Simulation summary

| Formula | Space group | Case | Theory | Remark | Result |
|---|---|---|---|---|---|
| BaCaSeTe | R3m | - | HSE | - | atomic volume 34.3 Å³ per atom |
| AgZn2GaS4 | Ama2 | - | MACE-MPA-0 (machine-learned potential) | - | vt (polycrystal) 2.233 km/s; Debye temperature from elastic constants 269.4 K |
| nickel disilicide | Fm-3m | -0.75% biaxial strain in the (001) plane | GGA-PBEsol | without LO-TO splitting | ω_max(Γ) 339 cm-1 |
| C4H12F4O2Se2Sn2 | P-1 | at 2 GPa | SCAN+rVV10 | - | harmonic mean of the directional hole effective masses 1.880 m_0 |
| ordered GeS0.2Te0.8 | C2/m | - | r²SCAN | - | formation energy per atom 0.00 eV atom⁻¹ |
| AgAuIn4 | Pmma | - | HSE | doubtful: it includes the strain energy of another functional's geometry | total-energy difference E − E(ordered P-6m2) -2.651 meV/atom |
| BiZnPTe | R-3m | +1% biaxial strain in the (0001) plane | rev-vdW-DF2 | - | theoretical energy band gap 0.32 eV |
| MgVO3 | Cmcm | +2.4% biaxial strain in the (100) plane, other dimensions held | r²SCAN | - | largest atomic spin magnetic moment 1.036 Bohr magnetons; strain-induced change in total energy 13.89 meV/atom; mean in-plane stress σ∥ (positive = tensile) 6.710 GPa |
| Nb2V2Si4As3P | I4mm | - | PET-OMat-S (machine-learned potential) | - | atomic volume 15.2 Å³ per atom |
| FeAlPb | I4mm | - | r²SCAN | doubtful: two programs disagree under PBEsol | magnetization M 0.81 Bohr magnetons per atom |
| Cs2ZnGeSe4 | P4/nbm | - | AK13 | - | theoretical energy band gap 2.38 eV |
| CaPt2Al | P4/mmm | - | r²SCAN | - | formation energy per atom -0.98 eV atom⁻¹ |